{"formula": "solute Cl atom at the [001] symmetric tilt CSL boundary Σ17(410) in fcc Cu", "case": "on the Cu site under the strongest compression, 1 solute/0.79 nm²", "xc": "r²SCAN", "remark": "this method missed its lab check", "segregation energy from a substitutional site in bulk Cu (negative if bound) [eV]": -0.50}